Simulation summary

the gas-phase dissociation Co(CO)(NO)(PF3)⁺ → Co(CO)(PF3)⁺ + NO; ωB97M-V//ωB97X-D3(BJ) (remark: not checked against measurements; spin-contaminated); dissociation energy at 0 K: 0.94 eV
the gas-phase dissociation PClBr2⁻ → PBr2 + Cl⁻; ωB97M-V//ωB97X-D3(BJ) (remark: not checked against measurements); dissociation energy at 0 K: 1.25 eV
bond cleavage in gaseous BrCN⁻ yielding CBr⁻ and a neutral N atom, parent molecule: cyanogen bromide; ωB97M-V//ωB97X-D3(BJ) (remark: not checked against measurements); dissociation energy at 0 K: 8.02 eV
IrBr(CO)⁺ + CO dissociation channel of isolated IrBr(CO)2⁺; ωB97M-V//ωB97X-D3(BJ) (remark: not checked against measurements); dissociation energy at 0 K: 2.14 eV
gas-phase dissociation InMe2(OH2)⁺ → InMe(OH2)⁺ + CH3; ωB97M-V//ωB97X-D3(BJ) (remark: not checked against measurements); dissociation energy at 0 K: 2.85 eV
gas-phase dissociation MoO2Cl(NEt2)⁻ → MoO2(NEt2)⁻ + Cl; ωB97M-V//ωB97X-D3(BJ) (remark: not checked against measurements; far from the other functionals); dissociation energy at 0 K: 4.43 eV
gas-phase dissociation SnMe2(OH)2⁻ → SnMe(OH)2⁻ + CH3; ωB97M-V//ωB97X-D3(BJ) (remark: not checked against measurements); dissociation energy at 0 K: 0.63 eV
CF3CH2CH3⁺ → CF3CH2CH2⁺ + H (gas phase), parent molecule: 1,1,1-trifluoropropane; ωB97M-V//ωB97X-D3(BJ) (remark: not checked against measurements); dissociation energy at 0 K: 1.52 eV